Within BLYP, ordered YPTe0.25Se0.75 (space group Cm, #8) (remark: doubtful: it includes the strain energy of another functional's geometry) is found to have a mixing energy relative to YPSe and YPTe in the P21/m structure of 21.08 meV per atom.